Pb2TeBr2 (space group Pnma) by HSEsol -> magnetic moment 0.00 μ_B/atom